According to r2SCAN+rVV10, KBi2CuTe4 [P2/m, monoclinic] has a mean atomic volume of 33.0 Å³ per atom.
According to r²SCAN, Ca5Sb3F [Pnma, orthorhombic] has a density of 3.86 g/cm^3, a ΔE vs. competing phases of -57 meV per atom and a cohesive energy of the solid of 3.88 eV/atom.
At the r²SCAN level, K7Bi9O24 [Pm] shows a mean atomic volume of 14.8 Å³ per atom.
At the r²SCAN level, MgZnSnO4 [Imma, orthorhombic] shows a density of 5.64 g/cm^3, a ΔE vs. competing phases of -8 meV per atom and a cohesive energy of the solid of 4.68 eV/atom.
According to r²SCAN, the (112) surface of ZrCuSiP [P4/nmm] (remark: on (112), nearest to Cu and Zr) has a dissociation barrier of adsorbed NH3 (r2SCAN) of 0.93 eV, a r2SCAN transition-state energy for NH3 dissociation of -0.31 eV and a r2SCAN energy of NH3 fragments coadsorbed on neighboring sites of -1.44 eV.
At the r2SCAN+D4 level, AlGeS [R-3m, rhombohedral] shows a calculated electronic band gap of 0.50 eV.
According to PBEsol, Si: silicon with 3 Ag and 1 H added, structure 292d40 has an energy difference ΔE with respect to the starting configuration of -0.94 eV.
According to r2SCAN+rVV10, K2Si4O9 [P-3, trigonal] has a ΔEf of -2.87 eV/atom. In the lab, K2Si4O9 (triclinic, P-1) shows a formation enthalpy of -4315.8 kJ/mol, or -2.982 eV/atom (298 K).